NbV3W2 in P3m1 by TM → DOS near EF (about ±0.4 eV) 1.156 states/eV per atom, V2W–Nb2W mixing energy (P-3m1 endmembers as reference) 29.79 meV/atom